Compound	Symmetry	Case	Functional	Calculated lowest direct band-gap energy E_dir [eV]	mh* (harmonic average over directions) [mₑ]
C2H6Cl5SeTa	Cmc21	(001) plane strained biaxially by -1%	HSE06+D3	3.295	4.888